DFT results

formula, space group, theory, remark, E_f [eV/atom]
Y2Ni2Te, P-6m2, r2SCAN+rVV10, -, -0.9
tetragonal CaSr3Cl8, "I4/mmm, tetragonal", r2SCAN meta-GGA, -, -2.8
trigonal MoTiNbS6, "P3m1, trigonal", HSE06+D3(BJ), -, -1.2
W2Mo4CoRu3, Amm2, r2SCAN+rVV10, -, 0.1
orthorhombic SnAl5, "Cmmm, orthorhombic", HSE06 hybrid DFT, doubtful: it includes the strain energy of another functional's geometry, 0.1
trigonal Cd2BeSe3, "P3m1, trigonal", PET-OMat-S+D3(BJ) (machine-learned potential), -, -0.5
orthorhombic PtRhWV, "Pmmm, orthorhombic", GAM, -, -0.2
hexagonal Zn4HfCd, "P6/mmm, hexagonal", HSE06 hybrid DFT, doubtful: it includes the strain energy of another functional's geometry, -0.1
BaAuInGa2, Imm2, r2SCAN meta-GGA, -, -0.6
tetragonal V8SiGe3, "P422, tetragonal", MACE-MPA-0 (machine-learned potential), -, -0.2
tetragonal ZrY2As3, "I4/mmm, tetragonal", MACE-MPA-0 (machine-learned potential), -, -1.4
rhombohedral LaCa2O2, "R-3m, rhombohedral", RPA@r2SCAN, -, -2.3
Mg3TaIr4, P4/mmm, rev-vdW-DF2, doubtful: it includes the strain energy of another functional's geometry, -0.5
orthorhombic BiY2SbO8, "Cmmm, orthorhombic", r2SCAN meta-GGA, -, -2.4
MgIn2SiO6, R3, GGA-PBEsol, -, -2.2
cubic InPtV6, "Pm-3, cubic", DFT-LDA, -, -0.2